- TaNiP (010) [Pnma, #62], t_film = 7.1 Å: LDA (remark: doubtful: it includes the strain energy of another functional's geometry) surface energy 2.61 J m⁻²
- magnesium iodide [P3m1, #156], 2D sheet, number of layers: 1: HSE06+D3 m_e* 0.38 m₀
- UOs2Si2 [C2/m, #12], neutral Si vacancy (VSi), simulation box of 30 atoms: r2SCAN DOS within ~0.4 eV of E_F 0.702 states/eV per atom, spin polarization ratio near the Fermi energy 3.77 %, total magnetic moment per cell 0.654 Bohr magnetons, maximum spin magnetic moment on a single atom 2.185 Bohr magnetons
- alpha-gallium dibromide (001), t_film = 10.0 Å: HSE06 computed bandgap 4.22 eV
- Fr2NiCl6 [Fm-3m], neutral Cu interstitial, 36-atom cell, from the pure elements: r2SCAN+rVV10 (remark: doubtful) defect formation energy -1.67 eV
- Mg3Y3PtCuZn [P3, #143], neutral Y vacancy (VY), simulation box of 27 atoms: r2SCAN average outward relaxation of the first-neighbor shell around the defect -0.049 angstrom, maximum displacement of a host atom from its unrelaxed position 0.343 angstrom
- ScZr3In3 [P63/m, #176]: PBEsol V/N 22.0 Å^3/atom
- RuCu3Al4 [P4/mmm, #123], neutral Cu vacancy (VCu) (site 2 of 3), 32-atom supercell, elemental reference states: r2SCAN defect formation energy 0.45 eV
- Sc4AsTe4 (010) [C2/m, #12], t_film = 8.0 Å: r2SCAN+SOC (remark: doubtful: it includes the strain energy of another functional's geometry) surface energy 0.80 J m⁻²
- Hf2AlB6 [P6/mmm, #191]: PBEsol lowest optical-branch frequency at the BZ center (negative for an imaginary mode) 186.2 1/cm
- YFeGe [I4/mmm, #139]: HSE06 magnetization M 0.49 Bohr magnetons per atom
- Sr2Pt3ZnGe4 [C222, #21], substitutional Si impurity at the Ge site (SiGe) (site 3 of 3), 1 out of 12: optB88-vdW DOS within ~0.4 eV of E_F 0.424 states/eV per atom
- ZrCd [P4/nmm], neutral Cd-on-Zr antisite, 36-atom cell: r2SCAN average outward relaxation of the first-neighbor shell around the defect -0.005 angstrom, maximum displacement of a host atom from its unrelaxed position 0.068 angstrom
- YAlSi2 [P-3m1], (10-11) surface, 13.5 Å film: HSE06 computed bandgap 0.00 eV
- La2AsSe (110) [P4/mmm, #123], t_film = 9.1 Å: r2SCAN ⟨d_NN⟩ 3.006 angstrom, slab thickness d between the centres of the outermost atoms 6.332 angstrom, minimum interatomic distance 2.933 angstrom
- RbTiSe2 (001) [C2/c, #15], t_film = 5.5 Å: SevenNet-0 (machine-learned potential) surface energy 0.50 J m⁻²
- MgIn6Sn2 (10-10) [P-3m1, #164], t_film = 9.0 Å: mTASK work function 3.65 eV
- Ag2GeSbS4 [Pmn21, #31]: PBEsol computed bandgap 0.00 eV
- TiNi3Si4 [Pmc21, #26]: r2SCAN DOS within ~0.4 eV of E_F 0.404 states/eV per atom
- YScO2 [R-3m, #166], neutral native O interstitial (O_i), 28-atom supercell, elemental reference states: MS-B86bl (remark: doubtful: it includes the strain energy of another functional's geometry) defect formation energy -5.39 eV
- Sr2Ag4BiSb3 [P-4m2], Pb substituting for Sb (4-fold site), 1 in 12: r2SCAN+SOC (remark: doubtful: it includes the strain energy of another functional's geometry) substitution energy E_sub 0.07 eV
- PtNi2Si4 [R-3m, #166]: PBEsol E_f -0.57 eV atom⁻¹
- HfNi4Al3 [P4/mmm], neutral Al-on-Hf antisite, 32-atom cell, from the pure elements: rev-vdW-DF2 (remark: doubtful: it includes the strain energy of another functional's geometry) defect formation energy -0.03 eV
- ordered ScTe0.5S0.5 [R3m, #160], neutral S vacancy (VS), 28-atom supercell, elemental reference states: PBEsol defect formation energy 4.84 eV
- MgAgBi (110) [F-43m, #216], t_film = 16.4 Å: LDA work function 4.36 eV
- Hf3VTe8 [R-3m, #166]: HSE06+D3(BJ) (remark: doubtful) magnetization M 0.12 Bohr magnetons per atom
- Mg3ZnGe2O8 [R-3m, #166], substitutional Sb impurity at the Ge site (SbGe), 1 out of 4: r2SCAN a-axis length 5.926 angstrom, c-axis lattice parameter 14.51 angstrom, average nearest-neighbor distance at the 4-coordinate dopant site 1.991 angstrom, volume change per atom 4.035 %
- HfZrSn2Se8 [P3m1, #156], substitutional Sb impurity at the Se site (SbSe) (site 7 of 8), 1 out of 32: rVV10 substitution energy E_sub 2.34 eV
- A15 Cr3Rh [Pm-3n]: r2SCAN DOS within ~0.4 eV of E_F 1.387 states/eV per atom
- WMoSe2Te2 [Cm, #8], 2D sheet, 2 monolayers: optB88-vdW m_e* 0.52 m₀
- Ag2CuSnSe4 [I-42m, #121], neutral Ag-on-Sn antisite (AgSn), simulation box of 32 atoms: mBEEF DOS within ~0.4 eV of E_F 0.575 states/eV per atom
- FeAuZn (101) [P4/nmm, #129], t_film = 11.3 Å: r2SCAN+rVV10 work function 4.40 eV